When Sc4Bi3Se (space group P4/mmm) is calculated with r2SCAN+rVV10, the formation energy per atom is -1.06 eV atom⁻¹.
We ran r2SCAN+rVV10 on Ag2CdSnTe3Se (space group Cm) and found that its formation energy per atom is -0.26 eV atom⁻¹.
We ran HSE on SrNb2O4 (space group Pbcm) and found that its formation energy per atom is -2.75 eV atom⁻¹.
When Tl2Pt2O7 (space group Fd-3m) is calculated with r²SCAN, the formation energy per atom is -0.85 eV atom⁻¹.
When Pd8In2Po (space group P4/mmm) is calculated with r²SCAN, the formation energy per atom is -0.41 eV atom⁻¹.
We ran r²SCAN on ZrTa5C6 (space group C2/m) and found that its formation energy per atom is -0.76 eV atom⁻¹.
We ran r²SCAN on GeSiO4 (space group I-4) and found that its formation energy per atom is -2.37 eV atom⁻¹.
We ran HSEsol on ZnSc2S4 (space group Fd-3m) and found that its formation energy per atom is -1.84 eV atom⁻¹.
We ran r²SCAN on CaHfPt2 (space group P4/mmm) and found that its formation energy per atom is -1.08 eV atom⁻¹.
We ran r2SCAN+U on AgCoPO4 (space group P-1) and found that its formation energy per atom is -1.77 eV atom⁻¹.
We ran r2SCAN+rVV10 on Rb3SeS2 (space group P-62m) and found that its formation energy per atom is -1.10 eV atom⁻¹.
We ran r2SCAN+rVV10 on aluminate sodalite Sr4Al6O12Se and found that its formation energy per atom is -3.26 eV atom⁻¹.
We ran r²SCAN on MgRu2P (space group Cmcm) (treated as non-magnetic) and found that its formation energy per atom is -0.48 eV atom⁻¹.
We ran r2SCAN+rVV10 on Ca3Al3N5 (space group P-1) and found that its formation energy per atom is -1.45 eV atom⁻¹.
We ran r²SCAN on Cs2HfTe3O12 (space group R-3m) and found that its formation energy per atom is -1.80 eV atom⁻¹.
We ran r²SCAN on PrMgSn (space group I4/mmm) and found that its formation energy per atom is -0.70 eV atom⁻¹.
We ran r²SCAN on Y4TeSe3 (space group P63/mmc) and found that its formation energy per atom is -1.91 eV atom⁻¹.
When Sr3Al2N4 (space group Pnna) is calculated with HSE, the formation energy per atom is -1.04 eV atom⁻¹.
When AgCuGa2Te2S2 (space group C2) is calculated with r2SCAN+rVV10, the formation energy per atom is -0.43 eV atom⁻¹.
When Zr4ON3 (space group Pm-3m) is calculated with optB86b-vdW, the formation energy per atom is -2.12 eV atom⁻¹.
When HfTa3C2 (space group P3m1) is calculated with r²SCAN, the formation energy per atom is -0.68 eV atom⁻¹.
When Mg2Ni4C (space group I41/amd) is calculated with r²SCAN, the formation energy per atom is -0.12 eV atom⁻¹.
When Ag3AuTe2 (space group I4132) is calculated with r2SCAN+rVV10, the formation energy per atom is -0.08 eV atom⁻¹.
When MnPt12In3 (space group Im-3m) is calculated with r²SCAN, the formation energy per atom is -0.44 eV atom⁻¹.
When As4Se3S3 (space group Pmc21) is calculated with HSE06+D3, the formation energy per atom is -0.10 eV atom⁻¹.
When cubic strontium molybdenum trioxide is calculated with r²SCAN, the formation energy per atom is -2.64 eV atom⁻¹. In experiments on it, the formation enthalpy is -2.65 eV/atom (298 K).
We ran r²SCAN on ScTiAs (space group P4/nmm) and found that its formation energy per atom is -1.12 eV atom⁻¹.
When Y3C2 (space group P-3m1) is calculated with optB86b-vdW, the formation energy per atom is -0.38 eV atom⁻¹.
When La2Rh3Ga5 (space group Ibam) is calculated with r²SCAN, the formation energy per atom is -0.86 eV atom⁻¹.
We ran r²SCAN on Hf5Ge3 (space group P63/mcm) and found that its formation energy per atom is -0.75 eV atom⁻¹.
When NaBaSi (space group Cmcm) is calculated with r2SCAN+rVV10, the formation energy per atom is -0.34 eV atom⁻¹.
When AsO2 (space group Pnma) is calculated with HSE06+D3, the formation energy per atom is -1.18 eV atom⁻¹. Experiment gives As2O4 (phase not stated) a formation enthalpy of -734.8 kJ/mol, or -1.269 eV/atom (298 K).